CuGaTe2 (R-3m), (11-20) surface, 6.1 Å film by PBE -> surface energy γ 0.39 J m-2
monoclinic NaOH(010) surface, thickness t = 11.8 Å by r2SCAN+D3(BJ) (remark: doubtful: it includes the strain energy of another functional's geometry) -> surface energy γ 0.65 J m-2